* tetragonal As<sub>2</sub>Ba<sub>2</sub>Mn<sub>3</sub>O<sub>2</sub> (I4/mmm), double counting: following, kelvin: 600: PBEsol+DMFT at 600 K relative spectral weight of the magnetic ions at the poorer edge of that gap 28 %
* monoclinic F<sub>2</sub>FeO<sub>3</sub>Ru (Cc), double counting: following, kelvin: 600: PBEsol+DMFT at 600 K relative spectral weight of the magnetic ions at the poorer edge of that gap 0.0 %
* tetragonal Ca<sub>3</sub>Cu<sub>2</sub>I<sub>2</sub>O<sub>4</sub> (I4/mmm), double counting: following, kelvin: 600: PBEsol+DMFT at 600 K relative spectral weight of the magnetic ions at the poorer edge of that gap 63 %
* rhombohedral CoLa<sub>2</sub>MgO<sub>6</sub> (R-3), double counting: following, kelvin: 600: PBEsol+DMFT at 600 K relative spectral weight of the magnetic ions at the poorer edge of that gap 71 %